LAK on r2SCAN geometries gives an O atom (bonded to 1 Ga and 2 Zn; to 1 Ga and 3 Zn without the defect; 1.93 Å from the defect) at interstitial H (charge +1; as a hydroxyl; nearest metals In at 2.6 Å, Zn at 2.6 Å, In at 2.6 Å, Ga at 2.7 Å and Zn at 2.9 Å) in amorphous InGaZnO4 quenched at 3 K/ps (remark: such values missed their lab check; a learned potential made the glass; includes a lasting rearrangement of the glass) a quadrupole coupling C_Q of ¹⁷O of 3.90 MHz. rev-vdW-DF2 gives atomic oxygen adsorbed on ruthenium (0001) with CH2CHCHCH2 preadsorbed at 2.0 per nm² (cell cross-section 1.02 nm^2) (remark: this method missed its lab check on clean surfaces) a formation energy (against H2O(g) and H2(g)) of -0.61 eV and a change in adsorption energy from the clean surface (positive if weaker) of 0.02 eV.